Computed values

Within r2SCAN, La6VO12 (R-3) (remark: with most of the surface rearranged) is found to have a mean surface energy of the equilibrium shape of 0.49 J/m², a share of the equilibrium shape on its main form of face of 71 %, a flatness of the equilibrium shape of 1, an elongation of the equilibrium shape of 1.2, a sphericity of the equilibrium shape of 0.88 and a formation energy of a 5 nm particle of -3.282 eV per atom.

Within r2SCAN, NbLi₅O₅ (C2/m) is found to have a formation energy of -2.5 eV per atom.

Within r2SCAN, N at an interstitial site in Al₂Sc₃Li (Fd3̄m) is found to have a change of the cell's net moment with one N atom added of -1.29 μB.

Within r2SCAN, Y4Zr5W2C8 (P2/m) is found to have a shear modulus of 99 GPa and a Young's modulus of 241 GPa.

Within r2SCAN, the (001) facet of Bi₄GaTa₁₃Cs (Pmmm) is found to have a surface energy of 0.2 J/m².

Au₇Cu₁₁Si₂ (C2) was studied in r2SCAN, where its magnetic moment equals 0.0 μB per atom.

SnPbIrGe (P2₁/c) was studied in r2SCAN, where its volume equals 22 Å³ per atom.

Within HSE06, CrY₂O₆ (P4₂/nnm) is found to have a calculated least direct gap of 3.79 eV.

RhAlO₃ (R3c) was studied in HSE06, where its calculated least direct gap equals 3.74 eV, its density equals 6.25 g/cm³ and its energy above competing phases equals 45 meV/atom.

ordered Sn₀.₅Ge₀.₅Te₀.₅Se₀.₅ (Pmc2₁) was studied in optB86b-vdW, where its magnetic moment equals 0.0 μB per atom.

Within r2SCAN+rVV10, FeBeZnRb₂Te₄ (I222) is found to have a largest atomic moment of 3.30 μB, a magnetisation of 0.00 T and a lead of parallel spins over the best other order of -41 meV per magnetic atom.

Ti₇O₃ (P6₃) was studied in PBEsol, where its mean surface energy of the equilibrium shape equals 2.14 J/m², its flatness of the equilibrium shape equals 1, its elongation of the equilibrium shape equals 1.04, its sphericity of the equilibrium shape equals 0.95 and its formation energy of a 5 nm particle equals -1.546 eV per atom.

Ga₄Pt₂La (I4/mmm) was studied in r2SCAN+rVV10, where its magnetic moment equals 0.0 μB per atom.

V₃Ca₃Sr₂O₁₃ (P1) was studied in r2SCAN+U, where its formation energy equals -3.0 eV per atom.

Within r2SCAN+rVV10, the (0001) surface of NiNb3F18 (R-3) is found to have a semilocal ionisation energy of 10.27 eV and a semilocal electron affinity of 9.30 eV.

Co2SnGe (P21/c) was studied in r2SCAN, where its density equals 8.69 g/cm³, its energy above competing phases equals 83 meV/atom and its cohesive energy equals 4.09 eV/atom.

Within r2SCAN, Hf₅Te₄ (I4/m) is found to have a surface energy of the lowest termination of the easiest face of 0.39 J/m² and a work function of the lowest termination of the easiest face of 4.66 eV.

Within r2SCAN+rVV10, WBaS₄ (Pnma) is found to have a volume of 27 Å³ per atom.

Within the study of a defect (r2SCAN, against HSE06's band edges), Cl at an interstitial site in CdSiN₂ (Pna2₁) is found to have a defect's formation energy in mid-gap, under the growth that favours it of 6.78 eV and a mid-gap cost of interstitial Cl from its element of 4.72 eV.

Ca4Bi9CdSbO30 (P3) was studied in r2SCAN+rVV10, where its shear modulus equals 45 GPa and its Young's modulus equals 118 GPa.

Within r2SCAN, NiLaO₃ (P2₁/c) (remark: the magnetic order is undecided) is found to have a magnetic moment of 0.0 μB per atom.

chalcopyrite CuBTe₂ was studied in HSE06, where its calculated least direct gap equals 1.91 eV.

VGaI₂Br (Cmcm) was studied in r2SCAN+rVV10, where its formation energy equals -0.7 eV per atom.

Ir₂Ta₄N (Fd3̄m) was studied in r2SCAN, where its shear modulus equals 81 GPa and its Young's modulus equals 223 GPa.

When PbO (phase not stated) is measured, the density is 9.53 g/cm³ and the cohesive energy is 662 kJ/mol (heats of formation). PbO (Cmcm) was studied in r2SCAN, where its density equals 8.02 g/cm³, its energy above competing phases equals 11 meV/atom and its cohesive energy equals 4.04 eV/atom.

Within r2SCAN, pyrochlore Ta₂Sn₂O₇ is found to have a formation energy of -2.4 eV per atom.

CoZr₄P (P4/mcc) was studied in r2SCAN, where its volume equals 19 Å³ per atom.

PtNa₃O₄ (I4/m) was studied in r2SCAN, where its volume equals 13 Å³ per atom.

Within HSE06, ZnCs₂Te₂ (P4̄m2) is found to have a calculated least direct gap of 1.29 eV.

The (001) facet of AlCoNb (Cmcm) was studied in RPBE (remark: on the Nb side of (001), with the saddle 0.43 eV below the gas), where its barrier to splitting gaseous N2 in RPBE equals 0.00 eV.

Within r2SCAN, the (001) facet of Ta₂SiB₂ (Pmmn) (slab: large) is found to have an adsorption energy of CO by r2SCAN of -0.73 eV.

Nd₅LiS₈ (I4̄) was studied in r2SCAN, where its volume equals 22 Å³ per atom.